Computed values

- Ti5Mg3 (Cmmm): HISS+SOC calculated energy gap 0.00 eV
- ZrNbSiGe (Pmmm): MACE-MPA-0 (machine-learned potential) (remark: without LO-TO splitting) highest-frequency Γ mode without LO–TO splitting 269 cm-1
- rhombohedral CaLi₄Sb₂ (R3̄m): DFT-r2SCAN harmonic average of the effective mass of holes over crystal directions 0.298 m_e
- monoclinic Y₂Ni₆AlTl₃ (C2/m): DFT-r2SCAN smallest first-neighbour distance of thallium 2.578 Å, longest Tl bond length in the first coordination shell 2.842 Å
- tetragonal InGa₂BSb₄ (P4̄m2): MACE-MPA-0 (machine-learned potential) incompressibility 52 GPa
- tetragonal MoPt₅Cu₄ (P4/mmm): PBEsol+DMFT largest persistent d-electron local moment in the paramagnet 0.139 μB, highest instantaneous on-site magnetic moment of the d electrons 1.775 μB, quasiparticle mass enhancement 1/Z 1.025
- orthorhombic MgHg₅S₆ (C222): PET-MAD-S 1.6 (machine-learned potential) lowest optical phonon frequency at Γ (imaginary shown as negative) 18.07 cm-1
- monoclinic In₄S₂Se₃Te (Pm), at 1.5 GPa: HSE06+D3(BJ) strong optical absorption onset E_onset at 10 μm⁻¹ 2.437 eV, R at 589 nm 29.27 %, RI at 589 nm 3.331, extinction coefficient at 589 nm 0.283, RI at 193 nm 2.009, extinction coefficient at 193 nm 2.077
- tetragonal Co₃Ga₂ (P4/mmm): DFT (LDA) largest local magnetic moment (spin contribution) 1.707 μB
- wurtzite-derived beryllium silicon nitride, +1.5% biaxial strain in the (001) plane, other dimensions held: DFT-r2SCAN m_e* 0.48 m_e
- RaCrF6 (R-3m): DFT-r2SCAN near-Fermi-level density of states (DOS, window half-width ≈ 0.2 eV) 0.655 states/eV per atom, spin polarization P close to the Fermi level 100 %, largest local magnetic moment (spin contribution) 2.012 μB
- orthorhombic W₂Co₃PtNi₂ (Pmm2), +1.5% uniaxial strain along [001]: DFT-r2SCAN unit cell dimension a 3.476 Å, lattice constant b 5.252 Å, c-axis length 5.330 Å, density 14.62 g/cm³, mean nearest-neighbor separation 2.500 Å, smallest first-neighbour distance of cobalt 2.464 Å
- hexagonal NiZn₂Al (P6₃/mmc): PET-OMat-S (machine-learned potential) lowest optical phonon frequency at Γ (imaginary shown as negative) 83.01 cm-1
- orthorhombic ordered Sn₀.₇₅Ge₀.₂₅O₂ (Pmmm), -0.5% biaxial strain in the (010) plane: rigid-ion Morse (force field) average volume per atom 11.2 Å³ per atom
- orthorhombic Ti₅In₃ (Cmmm): DFT-PBEsol lowest optical phonon frequency at Γ (imaginary shown as negative) 83.69 cm-1
- tetragonal FePt₂Ni (P4/mmm), -1% uniaxial strain along [100]: DFT-PBEsol average volume per atom 13.2 Å³ per atom